Computed values

AlSr$_{2}$Si (space group R3m) | r2SCAN+rVV10 | density: 2.92 g/cm³ | energy above competing phases: 106 meV/atom | cohesive energy: 3.46 eV/atom | states at Fermi level: 0.56 per eV per atom
Bi$_{10}$Rh$_{9}$Zr$_{10}$ (space group C222) | r2SCAN | density: 10.05 g/cm³ | energy above competing phases: 40 meV/atom | cohesive energy: 5.21 eV/atom | states at Fermi level: 0.12 per eV per atom
Mg2TiO3 (space group R3m) | r2SCAN | density: 4.27 g/cm³ | cohesive energy: 5.61 eV/atom
Pd$_{16}$Zr$_{6}$Si$_{7}$ (space group Fm$\bar{3}$m) | r2SCAN | density: 9.03 g/cm³ | energy above competing phases: 49 meV/atom | cohesive energy: 5.40 eV/atom | states at Fermi level: 0.45 per eV per atom
Zr5Mo2Ge2C6 (space group P63/mmc) | LDA | density: 7.31 g/cm³ | energy above competing phases: 51 meV/atom | states at Fermi level: 0.37 per eV per atom
Cu$_{2}$Y (space group P6/mmm) | r2SCAN | density: 6.57 g/cm³ | energy above competing phases: 9 meV/atom | cohesive energy: 4.21 eV/atom | states at Fermi level: 0.51 per eV per atom
Al$_{4}$CaSr$_{6}$O$_{12}$Te (space group P4/mmm) | r2SCAN | density: 4.91 g/cm³ | energy above competing phases: 48 meV/atom | cohesive energy: 5.74 eV/atom
SnMoO4F2 (space group P-1) | r2SCAN+rVV10 | density: 5.42 g/cm³ | energy above competing phases: 131 meV/atom | cohesive energy: 4.93 eV/atom
Sn2(CN2)3 (space group R-3c) | r2SCAN | density: 3.40 g/cm³ | energy above competing phases: 283 meV/atom | cohesive energy: 5.01 eV/atom
Li23N8H (space group Pmn21) | HSE06 | density: 1.68 g/cm³ | energy above competing phases: 13 meV/atom
CoTcSi14N32 (space group P-1) | r2SCAN | density: 4.61 g/cm³ | energy above competing phases: 418 meV/atom | cohesive energy: 5.25 eV/atom
BiScSn6O16 (space group C2/m) | r2SCAN | density: 6.86 g/cm³ | energy above competing phases: 31 meV/atom | cohesive energy: 4.89 eV/atom
PrTlF$_{4}$ (space group Pnma) | r2SCAN | density: 7.07 g/cm³ | energy above competing phases: 3 meV/atom
VAs (space group I41md) | r2SCAN+rVV10 | density: 6.97 g/cm³ | energy above competing phases: 108 meV/atom | cohesive energy: 4.56 eV/atom | states at Fermi level: 0.18 per eV per atom [lab value: VAs (Pnma): density 6.28 g/cm³]
PbCaS$_{2}$ (space group P4/mmm) | r2SCAN+rVV10 | density: 5.22 g/cm³ | energy above competing phases: 21 meV/atom | cohesive energy: 4.42 eV/atom
Ti$_{9}$Ba$_{2}$Sb$_{9}$ (space group Cm) | r2SCAN+rVV10 | density: 6.38 g/cm³ | energy above competing phases: 38 meV/atom | cohesive energy: 4.39 eV/atom | states at Fermi level: 0.51 per eV per atom